DFT results

- orthorhombic AgSr4 in Fdd2, orthorhombic, (010) surface plane, 3.8 Å film: r²SCAN (remark: doubtful: it includes the strain energy of another functional's geometry) surface energy σ 0.55 J m-2
- orthorhombic NaP in P212121, orthorhombic, (001) surface plane, 15.1 Å film: MACE-MPA-0 (machine-learned potential) surface energy σ 0.37 J m-2
- cubic BIr6Zr2 in Fm-3m, cubic, (111) surface plane, 9.3 Å film: HSEsol (remark: doubtful: it includes the strain energy of another functional's geometry) surface energy σ 2.87 J m-2
- RbNbS3 in Cmc21, (010) surface, 18.2 Å film: r²SCAN (remark: doubtful: it includes the strain energy of another functional's geometry) surface energy σ 0.14 J m-2
- YZrAs in P4/nmm, (100) surface, 10.2 Å film: vdW-DF-cx (remark: doubtful: it includes the strain energy of another functional's geometry) surface energy σ 1.69 J m-2
- tetragonal Ag2CuSe4Sn in I-4, tetragonal, (100) surface plane, 5.9 Å film: HSE (remark: doubtful: it includes the strain energy of another functional's geometry) surface energy σ 0.36 J m-2
- hexagonal CuIn3La3Rh2 in P-62m, hexagonal, (10-10) surface plane, 13.0 Å film: GGA-PBEsol surface energy σ 1.13 J m-2
- hexagonal CoRu2 in P-6m2, hexagonal, (11-20) surface plane, 6.6 Å film: HSE (remark: doubtful: it includes the strain energy of another functional's geometry) surface energy σ 2.53 J m-2